At the LDA level, Sn2Ge2SeS2Te (Pm, #6) shows an energy of mixing from Sn2Ge2Se3Te and Sn2Ge2S3Te in the Pm structure of 4.710 meV/atom, a shear modulus (Hill average) of 23.32 GPa, a Young's modulus (Hill average) of 58.22 GPa, a highest zone-centre vibration of the computed cell of 286.4 cm⁻¹ and a Poisson's ratio (Hill average) of 0.248.